Q: What does r2SCAN+rVV10//rev-vdW-DF2 give for CH2NH2(ads) on Mo(111) (remark: the same calculation in rev-vdW-DF2 missed its lab check)?
A: The formation energy (against CH4(g), NH3(g) and H2(g)) is 0.02 eV.

Task: estimate the rev-vdW-DF2 result for c-C(CHCH)CCCHCH/Ru(10-15) (remark: this method missed its lab check).
Answer: formation energy (against CH4(g) and H2(g)) 6.16 eV

Task: estimate the HSE06 hybrid DFT result for the H2O/2OH defect from one additional water molecule in reduced-density a-InGaZnO4 (5.24 g/cm³) (at a site beside a void where it rests at charge 0 as two hydroxyls, with O bonded to In at 2.06 Å, In at 2.09 Å, and O bonded to Zn at 2.02 Å, In at 2.33 Å, In at 2.38 Å, Fermi level at the conduction band minimum, against water vapour) (remark: a learned potential made the glass; not checked against measurements, and a related check on crystals missed; without dispersion; one site in one model).
Answer: formation energy (charge 0) -0.68 eV